Calculated properties

B2GP-PLYP-D3(BJ)//ωB97X-D3(BJ) predicts that gaseous LuCl (name: lutetium monochloride) (remark: not checked against measurements) has a vertical ionisation energy (VIE) of 7.07 eV and an adiabatic ionisation potential (AIP) of 7.03 eV.
transition-state theory on HSE06-D3(BJ)//r2SCAN+rVV10 predicts that the reaction N-H* + SiH3Me → N-SiH2Me* + H2 (SiH3Me = methylsilane) on NH₂/NH-terminated amorphous Si₃N₄ (4.3 NH₂/nm², 4.3 NH/nm²) (1.16 nm² cell, gas at 10 Pa) (remark: r2SCAN+rVV10 missed its lab check on sticking probabilities; its edge-sharing tetrahedra may be unusually reactive; one patch of a glass that a learned potential made; the slab has a lower form) has an Arrhenius parameter Ea for the rate constant from the adsorbed state at 250 °C of 1.29 eV, a log10 of the rate constant from the adsorbed state in s⁻¹ at 250 °C of -1.8, a log10 kr (reverse reaction, kr in s⁻¹) at 250 °C of -8.1 and a log10 of the reaction probability at 250 °C of -13.7.
PBE0-D3(BJ)/SMD//B3LYP-D4 gives Si-N bond scission by aqueous H₃PO₄ in Si(NHSiH₃)₂(NH₂)-NHSiH₃ (a model cluster for Si3N4) (3 further explicit waters, etchant at 1 mol/L, associative path) (remark: this method missed its lab check) a Gibbs free energy of the product complex relative to the separated reactants at 25 °C of -58.4 kJ mol⁻¹.
DFT (r2SCAN) gives an O atom (bonded to 2 Ga and 1 Zn; 2.50 Å from the defect) at interstitial H (charge -1; as H on metal; nearest metals Ga at 1.6 Å, Zn at 1.8 Å, Ga at 3.0 Å, Zn at 3.2 Å and Ga at 3.3 Å) in low-density amorphous InGaZnO₄ (5.24 g/cm³) (remark: not checked against measurements; a learned potential made the glass; usually not the lowest form at this charge; without the cell's charged background, about 0.2 eV higher per unit of positive charge; with the core hole its sign may differ) an initial-state O 1s core-level shift (CLS) from the mean O binding energy in the defect-free film of 0.18 eV and an initial-state oxygen 1s core-electron binding energy minus that of the same atom without the defect of 0.14 eV.
LAK ΔSCF on r2SCAN geometries gives a metal with a share of the trapped electrons at interstitial H (charge -1; with two electrons trapped on metals) in amorphous oxide with a metal composition of In:Ga:Zn = 4:2:3 (remark: not checked against measurements; a learned potential made the glass; without the cell's charged background, about 0.2 eV higher per unit of positive charge; some sites include a lasting rearrangement of the glass; most sites are probably less stable than at charge +1) an average Ga 2p binding energy shift for 4 sites occupied by Ga, with respect to the Ga average in the defect-free film of -0.39 eV, a minimum Ga 2p core-level shift (CLS) across 4 Ga sites, referenced to the mean Ga binding energy in the defect-free film of -0.66 eV and a ΔBE(Ga 2p) relative to the Ga mean in the defect-free film (max of 4 Ga sites) of -0.16 eV.
ωB97M-V/SMD//B3LYP-D4 gives the intermediate in the aqueous cleavage of the Si-H bond of Si(OH)-H on an edge of a ten-atom cage cut from silicon and capped with H, as on a (100) face (a cluster model of silicon) by HF (3 further explicit waters, etchant at 1 mol/L, associative path; at this point: adduct) a WBI of the Si–H bond to the leaving group of 0.86, an IAO charge on the central Si atom of 0.94 e, an intrinsic atomic orbital (IAO) charge of the departing hydrogen of -0.19 e and a Wiberg bond order of the new Si–F bond of 0.35.
HSE06+rVV10 on r2SCAN+rVV10 geometries gives Sr single atom on pristine GaS monolayer, free-standing (where it lands, in a periodic sheet of 64 atoms) a top filled electronic level, measured from the vacuum level on the side where the atom sits of -3.78 eV and an ε_LUMO relative to E_vac on the atom's side of -2.24 eV.
PBEsol on HSE06 geometries predicts that Zn at a substitutional site next to a lattice vacancy in elemental silicon (charge -1, spin 1/2, about Cs symmetry, nucleus: Si with 3 Si at 2.36 to 2.39 Å and 1 Zn at 2.78 Å, with the most spin) (remark: the isotropic part lacks core polarization) has a ²⁹Si isotropic hf coupling (Axx + Ayy + Azz)/3 of -196 MHz and an anisotropic ²⁹Si hyperfine constant b (A∥ = a + 2b) of -13.5 MHz.
DFT (r2SCAN) gives a (303̄1) twin in TaN (WC prototype) (remark: not checked against measurements) a Griffith work of fracture to the crystal's plain, relaxed surfaces of 3.74 J/m^2 and a bulk cleavage energy on the grain boundary planes of 6.25 J/m^2.
transition-state theory on optB88-vdW//r2SCAN+rVV10 predicts that the reaction WF6 → WF5* + F* (with further changes of bonds) on disordered RuO₂ layer on Ru(0001), with 3.8 OH per nm² (a model of ruthenium's native oxide) (1.57 nm² cell, gas at 10 Pa) (remark: r2SCAN+rVV10 missed its lab check on sticking probabilities; includes a rearrangement of the surface; its electronic state is in doubt; one patch of a glass that a learned potential made) has an Arrhenius parameter Ea for the rate constant from the adsorbed state at 250 °C of 0.51 eV, a log10 of the rate constant from the adsorbed state in s⁻¹ at 250 °C of 8.5 and a log₁₀ of the forward reaction rate per surface site (s⁻¹) at 250 °C, back reaction ignored of 3.6.
ωB97M-V/SMD//B3LYP-D4 with 12 explicit outer waters gives the binding of Cl⁻ to [GaCl₃(H₂O)] in water to give [GaCl₄]⁻ and H₂O (remark: this method missed its lab check; the method's mean absolute error on like measurements is 1.8 log units) a log10 of the stability constant at 25 °C of -3.0 and a standard Gibbs free energy of reaction at 25 °C of 16.8 kJ mol⁻¹.
PBEsol + harmonic transition-state theory on rescaled r2SCAN geometries and vibrations gives Nᵢ migration in zirconium [P6₃/mmc] (in the fastest direction, nearly isotropic) (remark: the same calculation in r2SCAN missed its lab check on diffusivities) a log₁₀ D (D in m²/s) at 100 °C of -39.2, a log₁₀ D (D in m²/s) at 400 °C of -24.4, a log₁₀ D (D in m²/s) at 800 °C of -17.5, an activation energy for diffusion from the Arrhenius slope at 400 °C of 2.46 eV and a log10 of the diffusion pre-exponential factor D0 (m²/s) at 400 °C of -6.0.
PBE0-D3(BJ) gives gaseous Os(PF3)3 (remark: a ground state's spin is unsure) a d_min(Os-P), central atom to ligand of 2.107 Å, a maximum Os-P distance between the central atom and its ligands of 2.191 Å, an intrinsic atomic orbital charge on the central Os of -0.40 e and a Q_Bader of the central Os of -0.04 e.
r2SCAN-D4//ωB97X-D3(BJ) gives the gas-phase reaction MoOCl4 + Si(OH)2(OSiH3)2 → MoO(OSi(OH)(OSiH3)2)Cl3 + HCl (second reactant: a molecular model of a geminal silanol; surface modeled: silica) (remark: not checked against measurements) an enthalpic barrier at 298 K from infinitely separated reactants along the singlet reaction path of -1.6 kJ mol⁻¹.
HISS + transition-state theory with a kT/h prefactor predicts that an O vacancy near the interface of SiO2 on the polar faces of 4H-SiC (0.9 Å into the amorphous SiO2 from interface 1, the Si face, (0001), of 4H-SiC against SiO2, total charge 0, reaction: Si-Si + H2 → Si-H + H-Si) (remark: one path at one site in one model; may include a change elsewhere in the stack; not checked against measurements) has a common logarithm of the forward rate coefficient in s⁻¹, with zero-point correction, at 125 °C of -7.0, a common logarithm of the forward rate coefficient in s⁻¹, with zero-point correction, at 400 °C of 1.4, a zero-point-corrected log10 of the reverse reaction rate in s⁻¹ at 125 °C of -20.9 and a zero-point-corrected log10 of the reverse reaction rate in s⁻¹ at 400 °C of -6.9.
PBEsol with spin-orbit coupling gives single-layer SnS with the SnS structure (at -4% biaxial strain, relaxed from a polar start) (remark: not checked against measurements; it has no polar well) a valence band maximum relative to the vacuum above (at 0.71 of the way from Γ to X) of -4.421 eV and an EC(Γ) − E_vac,top of -3.279 eV.
HSE06+rVV10 on r2SCAN+rVV10 geometries predicts that single Cd atom on freestanding 1H-WSe₂ monolayer with an Se divacancy formed by removing the top and bottom Se atoms of one column (remark: the same calculation in r2SCAN+rVV10 missed its lab check) has a binding energy at the most stable site, relative to the free atom (positive = bound) of 0.38 eV, a relative energy of the permeation transition state (reference: isolated atom) of 2.05 eV, an energy at the most stable site relative to an adatom on the pristine sheet of -0.13 eV and a relative energy of the pass-through transition state (zero: adatom on pristine sheet) of 2.30 eV.
ωB97M-V//PBE0-D3(BJ) gives the gas-phase reaction Ir(Me-amd)(chd) + NH3 → Ir(NH2)(chd) + HMe-amd (Me-amd: N,N'-dimethylacetamidinato, chd: 1,3-cyclohexadiene) (remark: not checked against measurements) a reaction enthalpy change, ΔH_rxn (298 K) of 86.2 kJ mol⁻¹, a Gibbs free energy of reaction at 298 K and 1 bar of 76 kJ mol⁻¹, a Gibbs free energy of reaction at 500 K and 1 bar of 66 kJ mol⁻¹ and a Gibbs free energy of reaction at 700 K and 1 bar of 56 kJ mol⁻¹.
ωB97M-V//ωB97X-D3(BJ) predicts that electron-impact ion-pair formation from gas-phase MoOCl giving MoCl⁺ and O⁻ (remark: not checked against measurements; unsure, as CCSD(T) disagrees) has a thermodynamic threshold energy at 0 K of 12.58 eV.
LAK on r2SCAN geometries predicts that a Ga atom (bonded to 5 O at 1.88 to 2.07 Å) in amorphous In-Ga oxide (In:Ga = 1:2) (defect-free, quenched sample 1) (remark: such values missed their lab check; a learned potential made the glass) has a ⁷¹Ga C_Q of 23.8 MHz.
DFT (r2SCAN) predicts that a Hf-for-Al substitution next to interstitial O in corundum (aluminium oxide) (charge +1, C1 symmetry, local vibrational mode: the highest of 2, mainly a stretch of O-O) has a kinetic energy distribution (KED) fraction for the O atom in the defect of 0.54, a normalised kinetic energy distribution (KED) weight in the mode for a neighbouring O atom 1.42 Å away from the defect's O of 0.40, a fractional contribution to the kinetic energy of the mode from one aluminum atom located 1.73 Å from the defect oxygen of 0.04 and a vibration angle of the defect's O atom with respect to the c-axis of 82 degrees.
rev-vdW-DF2//r2SCAN+rVV10 gives the etch step *MoOCl2 + *Cl → MoOCl3(g) (the Mo is an adatom, and takes Cl from the terrace) on Mo(110) with 3.6 Cl/nm² on the terrace (1.12 nm² cell) (remark: not checked against measurements; a higher saddle may lie on the way; the saddle may be that of another motion) a kinetic barrier of 0.74 eV.
r2SCAN+rVV10 predicts that a shorted capacitor of wurtzite GaN (0001) between Ta-ended TaC(111) electrodes (8 cation planes thick, rock-salt TaC strained to fit the film, single domain, planes counted from the interface that the polarization points away from) (remark: not checked against measurements; an interface reacted) has a polar cation–anion offset (out of plane, cation plane no. 1) of 0.62 Å, a polar cation–anion offset (out of plane, cation plane no. 2) of 0.63 Å, a polar cation–anion offset (out of plane, cation plane no. 3) of 0.63 Å, a polar cation–anion offset (out of plane, cation plane no. 4) of 0.63 Å, a polar cation–anion offset (out of plane, cation plane no. 5) of 0.63 Å and a polar cation–anion offset (out of plane, cation plane no. 6) of 0.63 Å.
rev-vdW-DF2 predicts that CH₂C(CH₂)CHO_ads on ruthenium (101̄1) has a shortest interfacial C–Ru bond, adsorbate C to surface Ru of 2.10 Å, a shortest interfacial O–Ru bond, adsorbate O to surface Ru of 2.15 Å, a d_max(C-C) within the adsorbate of 1.48 Å and an intra-adsorbate C–O bond length of 1.39 Å.
scalar-relativistic MP2 predicts that an isolated pair of neutral Na and Te atoms (lowest electronic state found, relative to the separate atoms) (remark: not checked against measurements) has an interaction energy at a separation of 0.7 Å of 397.1 eV, an interaction energy at a separation of 0.8 Å of 251.2 eV, an interaction energy at a separation of 0.9 Å of 156.5 eV, an interaction energy at a separation of 1 Å of 98.16 eV, an interaction energy at a separation of 1.1 Å of 62.93 eV and an interaction energy at a separation of 1.2 Å of 41.41 eV.
HISS predicts that a vacancy of Si in zinc-blende SiGe [F-43m] (an ordered alloy, net spin 1 μB at charge +1 and 0 μB at charge 0) (remark: the spin is unsure; a lower electronic state was found; such values missed their lab check) has a vertical transition energy for radiative electron capture, initial charge state +1 of 0.55 eV, a vertical excitation energy from the defect level to the CBM, initial charge state 0 of 1.32 eV and a vertical excitation energy from the VBM to the defect level, initial charge state +1 of 0.80 eV.
PBE0-D3(BJ)/SMD//B3LYP-D4 gives the aqueous cleavage of the Si-O bond of Si(CH3)3-OSiH3 (a cluster model of a low-k organosilicate) by water (helped by NH4⁺) (3 further explicit waters, etchant at 1 mol/L, direct path with no adduct) (remark: this method missed its lab check) a maximum Gibbs energy rise from the reactants or any minimum to a later transition state at 25 °C of 120.1 kJ mol⁻¹ and a log10 of the Eyring rate constant per bond (s⁻¹) at 25 °C and 1 M etchant of -8.2.
ωB97M-V/SMD//B3LYP-D4 predicts that the third intermediate in the aqueous cleavage of the Ge-O bond of Ge(OH)3-OH by HF (3 further explicit waters, etchant at 1 mol/L, associative path; at this point: adduct) has a WBI of the Ge–O bond to the leaving group of 0.43, an IAO charge on the central Ge atom of 1.78 e, an intrinsic atomic orbital (IAO) charge of the departing oxygen of -0.71 e and a Wiberg bond order of the new Ge–F bond of 0.50.
RPBE//rev-vdW-DF2 gives CHC(C)O(a) → CCO(a) + CH(a) on oxygen-precovered rhodium (211) at 16.9 O nm⁻² (1.07 nm² cell) (remark: not checked against measurements; the surface itself rearranges; the layer rearranges into a higher form than its reference, and a lower one may exist; an adsorbed state may be short-lived; the layer rearranges into a lower form than its reference; the layer has a lower arrangement that the search missed; may include a further rebuilding of the surface; the layer is metastable) a ΔrE for separately adsorbed species of -0.60 eV.
DFT (r2SCAN) predicts that an O atom (bonded to 2 In and 1 Zn; 3.39 Å from the defect) at an O vacancy (charge 0; the missing O was bonded to 4 In; nearest metals In at 1.7 Å, In at 1.9 Å, In at 2.4 Å, In at 2.7 Å and In at 3.6 Å) in amorphous oxide with a metal composition of In:Ga:Zn = 2:1:1 (remark: such values missed their lab check; a learned potential made the glass) has a ¹⁷O C_Q of -3.28 MHz and an electric field gradient asymmetry parameter of 0.73.
r2SCAN+rVV10 gives tetrakis(dimethylamido)hafnium adsorbed on a full inhibitor layer of butyl(dimethylamino)dimethylsilane (bound by SiMe2(nBu)(NMe2) → SiC8H20N* + ½ H2; 2.0 per nm²), less one molecule per cell, on pristine W(110) (1.48 nm² cell) a smallest separation between an N atom of the molecule and an H atom of an inhibitor of 2.44 Å, a vertical position of the precursor's Hf atom relative to the topmost non-hydrogen atom of the unperturbed layer, positive above of 1.6 Å and a net molecular charge in the adsorbed state (Bader partitioning) of -0.02 e.
hybrid DFT (HSE06) gives a Cr-for-Ga substitution in gallium mononitride (charge 0, spin 3/2, about C1 symmetry, nucleus: Ga with 4 N at 1.94 to 1.95 Å, 3.21 Å from the atom with the most spin) a ⁶⁹Ga quadrupole coupling constant of -2.12 MHz, an asymmetry parameter η of 0.79, a Voronoi spin population of the atom of 0.012 electrons, a local s-channel spin population (PAW-sphere projection) of 0.005 electrons, an integrated p spin density inside the atomic PAW sphere of 0.006 electrons and a d-projected spin magnetization within the atom's PAW sphere of 0.002 electrons.